Simulation summary

[PBE0-D3(BJ)] gas-phase reaction AlMe2(tBu) → AlMe2 + tBu: Al-L bond length in the reactant (L = leaving ligand, bound through C) = 1.984 Å, Wiberg-Mayer bond order to the leaving group (total) = 0.74, relaxed force constant (1/compliance constant) of the scissile bond = 203 N/m, net Bader charge on the leaving group in the reactant = -0.76 e, vertical bond dissociation energy, electronic energy only = 320 kJ/mol
[PBE0-D3(BJ)] gas-phase reaction AlH2(tBu) → AlH2 + tBu: Al-L bond length in the reactant (L = leaving ligand, bound through C) = 1.975 Å, Wiberg-Mayer bond order to the leaving group (total) = 0.78, relaxed force constant (1/compliance constant) of the scissile bond = 204 N/m, net Bader charge on the leaving group in the reactant = -0.74 e, vertical bond dissociation energy, electronic energy only = 315 kJ/mol
[PBE0-D3(BJ)] gas-phase reaction AlMe3 → AlMe2 + Me: Al-L bond length in the reactant (L = leaving ligand, bound through C) = 1.958 Å, Wiberg-Mayer bond order to the leaving group (total) = 0.82, relaxed force constant (1/compliance constant) of the scissile bond = 225 N/m, net Bader charge on the leaving group in the reactant = -0.77 e, vertical bond dissociation energy, electronic energy only = 386 kJ/mol
[PBE0-D3(BJ)] gas-phase reaction AlEt → Al + Et: Al-L bond length in the reactant (L = leaving ligand, bound through C) = 1.998 Å, Wiberg-Mayer bond order to the leaving group (total) = 0.84, relaxed force constant (1/compliance constant) of the scissile bond = 182 N/m, net Bader charge on the leaving group in the reactant = -0.79 e, vertical bond dissociation energy, electronic energy only = 303 kJ/mol
[PBE0-D3(BJ)] gas-phase reaction AlHEt2 → AlHEt + Et: Al-L bond length in the reactant (L = leaving ligand, bound through C) = 1.962 Å, Wiberg-Mayer bond order to the leaving group (total) = 0.83, relaxed force constant (1/compliance constant) of the scissile bond = 220 N/m, net Bader charge on the leaving group in the reactant = -0.75 e, vertical bond dissociation energy, electronic energy only = 356 kJ/mol
[PBE0-D3(BJ)] the gas-phase reaction AlH2Et → AlH2 + Et: Al-L bond length in the reactant (L = leaving ligand, bound through C) = 1.957 Å, Wiberg-Mayer bond order to the leaving group (total) = 0.84, relaxed force constant (1/compliance constant) of the scissile bond = 224 N/m, net Bader charge on the leaving group in the reactant = -0.74 e, vertical bond dissociation energy, electronic energy only = 357 kJ/mol
[PBE0-D3(BJ)] the gas-phase reaction Al(CH2tBu)Cl2 → AlCl2 + CH2tBu: Al-L bond length in the reactant (L = leaving ligand, bound through C) = 1.941 Å, Wiberg-Mayer bond order to the leaving group (total) = 0.82, relaxed force constant (1/compliance constant) of the scissile bond = 235 N/m, net Bader charge on the leaving group in the reactant = -0.68 e, vertical bond dissociation energy, electronic energy only = 367 kJ/mol
[PBE0-D3(BJ)] gas-phase reaction Al(vinyl)Cl2 → AlCl2 + vinyl: Al-L bond length in the reactant (L = leaving ligand, bound through C) = 1.916 Å, Wiberg-Mayer bond order to the leaving group (total) = 0.83, relaxed force constant (1/compliance constant) of the scissile bond = 267 N/m, net Bader charge on the leaving group in the reactant = -0.72 e, vertical bond dissociation energy, electronic energy only = 400 kJ/mol
[PBE0-D3(BJ)] gas-phase reaction Al(CF3)3 → Al(CF3)2 + CF3: Al-L bond length in the reactant (L = leaving ligand, bound through C) = 2.020 Å, Wiberg-Mayer bond order to the leaving group (total) = 0.76, relaxed force constant (1/compliance constant) of the scissile bond = 204 N/m, net Bader charge on the leaving group in the reactant = -0.76 e, vertical bond dissociation energy, electronic energy only = 318 kJ/mol
[PBE0-D3(BJ)] the gas-phase reaction AlMe2(OEt) → AlMe(OEt) + Me: Al-L bond length in the reactant (L = leaving ligand, bound through C) = 1.952 Å, Wiberg-Mayer bond order to the leaving group (total) = 0.81, relaxed force constant (1/compliance constant) of the scissile bond = 229 N/m, net Bader charge on the leaving group in the reactant = -0.76 e, vertical bond dissociation energy, electronic energy only = 385 kJ/mol
[PBE0-D3(BJ)] gas-phase reaction AlMe2(iPr) → AlMe2 + iPr: Al-L bond length in the reactant (L = leaving ligand, bound through C) = 1.976 Å, Wiberg-Mayer bond order to the leaving group (total) = 0.78, relaxed force constant (1/compliance constant) of the scissile bond = 209 N/m, net Bader charge on the leaving group in the reactant = -0.76 e, vertical bond dissociation energy, electronic energy only = 336 kJ/mol